Calculated properties

RPBE run on PtNi3Ge2Si2 in Pm finished: DOS within ~0.4 eV of EF = 0.300 states/eV per atom
DFT (PBEsol) run on AgCuAl in No. 156 (remark: doubtful: the k-mesh, or the interpolation on it, may be too coarse) finished: DOS within ~0.4 eV of EF = 0.298 states/eV per atom
DFT (PBEsol) run on ZrAg₅Sn₂ in No. 25, Bi incorporated on the Sn sublattice (BiSn) (site 1 of 2), 1 in every 8 substituted (remark: doubtful: it relaxed to a cell whose proportions differ from the given one's by over 8%) finished: DOS within ~0.4 eV of EF = 0.443 states/eV per atom
DFT (PBE) run on Cs2TiPS in P2/m finished: DOS within ~0.4 eV of EF = 0.644 states/eV per atom, DOS spin polarization near EF = 42.06 %, highest spin moment of any atom = 1.022 μ_B
DFT (PBE) run on Ir₂ZnSi₂ in No. 164, Ge incorporated on the Si sublattice (GeSi), 16.7% Ge substitution finished: DOS within ~0.4 eV of EF = 0.317 states/eV per atom
DFT (PBE) run on L10 NiCu in P4/mmm (remark: doubtful: the average over energy may be far from the value at the Fermi level itself, and can even change the other way) finished: DOS within ~0.4 eV of EF = 1.067 states/eV per atom
DFT (r2SCAN) run on Cd₂SSe in No. 129 finished: DOS within ~0.4 eV of EF = 0.111 states/eV per atom
RPBE run on InTe in No. 225, Se incorporated on the Te sublattice (SeTe), 1 in every 16 substituted finished: DOS within ~0.4 eV of EF = 0.454 states/eV per atom
DFT (r2SCAN) run on Ta₆NbC₇ in No. 166 finished: DOS within ~0.4 eV of EF = 0.306 states/eV per atom
DFT (PBEsol) run on HfN in No. 194 finished: DOS within ~0.4 eV of EF = 0.237 states/eV per atom
PBE+D3(BJ) run on Ti₂VS₄Se₂ in No. 156, Sb incorporated on the Se sublattice (Sb(Se)) (site 2 of 2), 1 in every 8 substituted finished: DOS within ~0.4 eV of EF = 0.454 states/eV per atom, DOS spin polarization near EF = 21.62 %, net μ_spin per cell = 3.967 μ_B, highest spin moment of any atom = 0.963 μ_B
DFT (r2SCAN) run on Pt₅Au₃ in No. 139, Ag incorporated on the Au sublattice (AgAu) (next to 4 Au and 8 Pt), 1 in every 12 substituted finished: DOS within ~0.4 eV of EF = 0.814 states/eV per atom
RPBE run on Fe₃CoB₂ in No. 42, Mn incorporated on the Fe sublattice (MnFe) (next to 4 B, 3 Co and 8 Fe), 8.33% Mn-doped, +1.6% (010) epitaxial strain ({110} in tetragonal indexing) finished: DOS within ~0.4 eV of EF = 0.758 states/eV per atom, DOS spin polarization near EF = -10.33 %, net μ_spin per cell = 24.45 μ_B, highest spin moment of any atom = 1.928 μ_B
DFT (PBEsol) run on Li₃Si₂ in No. 127 (remark: doubtful) finished: DOS within ~0.4 eV of EF = 0.169 states/eV per atom
DFT (PBE) run on CsCl-type YZn finished: DOS within ~0.4 eV of EF = 0.918 states/eV per atom, directionally averaged bare plasma frequency = 4.152 eV, direction-averaged ρλ = 10.62 10⁻¹⁶ Ω m²
rev-vdW-DF2 run on Fe2AsCl in P4mm, S substituting for Cl, 12.5% S finished: DOS within ~0.4 eV of EF = 0.594 states/eV per atom, DOS spin polarization near EF = -0.84 %, net μ_spin per cell = 34.6 μ_B, highest spin moment of any atom = 2.271 μ_B
DFT (PBE) run on In₄Te₃ in No. 166, neutral In on the Te site (InTe) (site 2 of 2), periodic cell with 28 atoms finished: DOS within ~0.4 eV of EF = 0.401 states/eV per atom
DFT (PBE) run on Pt₂CuAl in No. 123 finished: DOS within ~0.4 eV of EF = 0.204 states/eV per atom
PW91+SOC run on ScTiC₂ in No. 166 finished: DOS within ~0.4 eV of EF = 0.424 states/eV per atom
rev-vdW-DF2 run on HfTi₃N₂ in No. 38, Sn incorporated on the Ti sublattice (SnTi) (site 2 of 2), 16.7% Sn substitution finished: DOS within ~0.4 eV of EF = 0.552 states/eV per atom
DFT (r2SCAN) run on Pd₂SiGe in No. 26, Bi incorporated on the Ge sublattice (BiGe), 12.5% Bi substitution finished: DOS within ~0.4 eV of EF = 0.286 states/eV per atom
r2SCAN+D3(BJ) run on SnPt2Se6 in P-3m1, In substituting for Pt, 12.5% In finished: DOS within ~0.4 eV of EF = 0.152 states/eV per atom
rev-vdW-DF2 run on Ta₃WMo₃ in No. 160, Ti incorporated on the Ta sublattice (TiTa) (site 3 of 3), 1-in-12 doping, with -2.25% equibiaxial strain parallel to (0001) finished: DOS within ~0.4 eV of EF = 0.520 states/eV per atom
LDA (VWN) run on HfTi₃Si₂Ge₂ in No. 69 finished: DOS within ~0.4 eV of EF = 0.618 states/eV per atom